crystal	symmetry	theory	remark	result	lab value
LaZr₃	P-6m2, No. 187	GGA-PBEsol	-	ρ_0λ averaged over transport directions 13.37 10⁻¹⁶ Ω m²; ab-plane ρ × λ 13.06 10⁻¹⁶ Ω m²; (ρλ)_c 14.03 10⁻¹⁶ Ω m²; ν_H 0.345; polycrystalline P-wave velocity 3.852 km/s; polycrystalline shear wave velocity 1.875 km/s	-
SiO₂	P6₃22, No. 182	HSE	-	formation energy from the elements -2.9 eV per atom	SiO2 (α-tridymite): formation enthalpy = -909.06 kJ/mol, or -3.1406 eV/atom (298 K)
PbSiTeO6	P312	GGA-PBEsol	-	CBM effective mass 0.45 m0	-
HfZr₂SnO₈	P-42m, No. 111	r²SCAN	without LO-TO splitting	highest-frequency Γ mode without LO–TO splitting 729 cm⁻¹	-